3C-SiC, O atom occupying a C lattice site (O_C) by HSE -> distance from the O atom to its nearest neighbour, Si (charge 0) 1.98 Å, displacement of the O atom from the lattice site (charge 0) 0.04 Å
beta-MoSi2 (P6222), interstitial O by DD-RSH-CAM (remark: this charge state isn't settled) -> distance from the O atom to its nearest neighbour, Si (charge 0) 1.65 Å, distance from the O atom to its nearest neighbour, Si (charge -2) 1.69 Å
tetragonal GeSi₃ (P-4m2), O interstitial (Oᵢ), an ordered alloy by r²SCAN -> distance from the O atom to its nearest neighbour, Si (charge 0) 1.63 Å
zinc-blende GeSi (F-43m), O on Ge's site by HSE -> distance from the O atom to its nearest neighbour, Si (charge 0) 1.70 Å, displacement of the O atom from the lattice site (charge 0) 0.99 Å, distance from the O atom to its nearest neighbour, Si (charge -1) 1.68 Å, displacement of the O atom from the lattice site (charge -1) 1.26 Å
beta-Si3N4 (P63/m), O on N's site, on the 2c site with 3 Si neighbours at a mean 1.73 Å by r²SCAN -> distance from the O atom to its nearest neighbour, Si (charge -1) 1.64 Å, displacement of the O atom from the lattice site (charge -1) 0.21 Å